Calculated properties

Hf2ZrSe4Te2 in C2/m, sheet, 1 layer by PET-MAD-S 1.6 (machine-learned potential) (remark: doubtful: it includes the strain energy of another functional's geometry) → heat of formation -1.35 eV per atom
W₂VSi₆ in Immm, no. 71 by WC (remark: doubtful: it includes the strain energy of another functional's geometry) → heat of formation -0.44 eV per atom
ReMoSe₄ in Cm, no. 8 by DFT-LDA (remark: doubtful: it includes the strain energy of another functional's geometry) → heat of formation -0.43 eV per atom
SrCaCu3O5 in Imm2 by MACE-MPA-0 (machine-learned potential) → heat of formation -1.59 eV per atom
AlAu₂Mg in P6₃/mmc, no. 194 by r2SCAN+D3(BJ)-ATM (remark: doubtful: it includes the strain energy of another functional's geometry) → heat of formation -0.52 eV per atom
PbB₂C₂ in I4/mcm, no. 140 by optB88-vdW → heat of formation 0.28 eV per atom
TiSc₂SiO₇ in Cm, no. 8 by LAK (remark: doubtful: it includes the strain energy of another functional's geometry) → heat of formation -3.55 eV per atom
ordered GaSe₀.₅S₀.₅ in R3m, no. 160 by DFT-LDA → heat of formation -0.66 eV per atom
iridium tribromide in C2/m, no. 12 by r2SCAN+D3(BJ) → heat of formation -0.60 eV per atom; vs measured: formation enthalpy -33.1 kcal/mol, or -0.359 eV/atom (298 K)
ordered Mg₀.₅Cd₀.₅B₂H₈ in Cmm2, no. 35 by PET-OMat-S+D3(BJ) (machine-learned potential) → heat of formation -0.12 eV per atom
Al₅GaPSb₅ in Pm, no. 6 by vdW-DF-C09 (remark: doubtful: it includes the strain energy of another functional's geometry) → heat of formation -0.17 eV per atom
CoTiGe in P31m, no. 157 by DFT (PBE) (remark: doubtful: it includes the strain energy of another functional's geometry) → heat of formation -0.54 eV per atom
CoPtNi in P3m1 by SevenNet-l3i5 (machine-learned potential) → heat of formation 0.05 eV per atom
TiHf₅C₆ in C2/m, no. 12 by DFT (PBEsol) → heat of formation -0.98 eV per atom
ordered Sn₀.₅Ge₀.₅Sb₂Te₄ in Cm, no. 8, two-dimensional (2D) nanosheet, 1L by r2SCAN+rVV10 (remark: doubtful: it includes the strain energy of another functional's geometry) → heat of formation -0.07 eV per atom
zinc-blende GaP in F-43m by r2SCAN meta-GGA → heat of formation -0.51 eV per atom; vs measured: formation enthalpy -102 kJ/mol (cubic)
Zn5S3Se2 in C2 by DFT (PBEsol) → heat of formation -0.76 eV per atom
ZrHf₂S₃Se₃ in Cm, no. 8, two-dimensional (2D) nanosheet, 1L by r2SCAN meta-GGA (remark: doubtful: it includes the strain energy of another functional's geometry) → heat of formation -1.67 eV per atom
Al₃ScO₆ in Cm, no. 8 by MACE-MPA-0 (machine-learned potential) → heat of formation -3.19 eV per atom
AlAsN₂O in Cc, no. 9 by r2SCAN+D3(BJ)-ATM (remark: doubtful: it includes the strain energy of another functional's geometry) → heat of formation -1.00 eV per atom
Ge₂Sb₂Se₂Te₃ in Cm, no. 8 by PET-MAD-S 1.6 (machine-learned potential) → heat of formation -0.09 eV per atom
chalcopyrite zinc germanium diphosphide by SevenNet-0 (machine-learned potential) → heat of formation -0.22 eV per atom; vs measured: formation enthalpy -96.7 kJ/mol
NbTa₅C₃N₃ in Amm2, no. 38 by PET-OMAD-S (machine-learned potential) → heat of formation -0.80 eV per atom
ordered Ba₀.₇₅Sr₀.₂₅ZrO₃ in Im-3m, no. 229 by r2SCAN meta-GGA (remark: doubtful: it includes the strain energy of another functional's geometry) → heat of formation -3.59 eV per atom
NiPtTi₂Si₂ in P2₁/m, no. 11 by DFT (PBEsol) → heat of formation -0.99 eV per atom
Ni6CuIn5 in Pmm2 by MACE-MPA-0 (machine-learned potential) → heat of formation -0.12 eV per atom
ordered In₀.₅Ga₀.₅Se in P6₃mc, no. 186, two-dimensional (2D) nanosheet, 1L by PET-MAD-S 1.6+D3(BJ) (machine-learned potential) → heat of formation -0.59 eV per atom
CsCrAsPTe7 in P1 by DFT-LDA (remark: doubtful: it includes the strain energy of another functional's geometry) → heat of formation 0.01 eV per atom
SnSb₂S₂Te₂ in R3m, no. 160 by r2SCAN+rVV10 (remark: doubtful: it includes the strain energy of another functional's geometry) → heat of formation -0.24 eV per atom
Na₂HCl in R-3m, no. 166 by PET-MAD-S 1.6 (machine-learned potential) → heat of formation -1.15 eV per atom
AlSr₃N₃ in P6₃/m, no. 176 by PBE+D3(BJ) (remark: doubtful: it includes the strain energy of another functional's geometry) → heat of formation -0.87 eV per atom
NiPtGeSi in P2₁/m, no. 11 by PET-OMat-S (machine-learned potential) → heat of formation -0.47 eV per atom